DFT results

[r²SCAN+rVV10] unsupported (100) nanosheet comprising 8 cationic layers of t-HfO2 (P42/nmc), indexed on a 3.6 × 3.6 × 5.2 Å cell, at -3% biaxial strain, bare (remark: not checked against measurements; the film left that phase as it relaxed, and what it became depends on the search): mean bond length in cation plane 1 from each surface, averaged over both sides = 2.080 angstrom, mean bond length in cation plane 2 from each surface, averaged over both sides = 2.116 angstrom, mean bond length in cation plane 3 from each surface, averaged over both sides = 2.122 angstrom, mean bond length in cation plane 4 from each surface, averaged over both sides = 2.119 angstrom
[r²SCAN+rVV10] substrate-free ZrO2 film with a thickness of 12 cation layers, cut parallel to the (101) plane of the polar Pca21 crystal, polar axis c, 1×2 cell, with 1 × (O²⁻ added on the positive face and O²⁻ taken off on the negative face) per 74 Å² cell (remark: not checked against measurements): avg. bond length (cation layer no. 1 from the +P surface) = 2.049 angstrom, avg. bond length (cation layer no. 2 from the +P surface) = 2.142 angstrom, avg. bond length (cation layer no. 3 from the +P surface) = 2.150 angstrom, avg. bond length (cation layer no. 4 from the +P surface) = 2.149 angstrom, avg. bond length (cation layer no. 5 from the +P surface) = 2.150 angstrom, avg. bond length (cation layer no. 6 from the +P surface) = 2.149 angstrom